First-principles data

| crystal | space group | case | method | remark | substitution energy [eV] |
|---|---|---|---|---|---|
| LiNbO3-type ZnSnO3 | R3c | Sc substituting for Sn, 1 in 8 | PBEsol | - | -2.91 |
| Ti4InN2S | P-6m2 | Tl substituting for In, 1 in 4 | LDA | doubtful: it includes the strain energy of another functional's geometry | 0.37 |
| Y<sub>2</sub>Se<sub>2</sub>Te | #71 | I substituting for Te (I<sub>Te</sub>), substitution level 1/7 | r2SCAN | - | 0.45 |
| L12 CrPd<sub>3</sub> | - | Co substituting for Cr (Co<sub>Cr</sub>), substitution level 1/8 | PET-OMat-S (machine-learned potential) | - | 0.69 |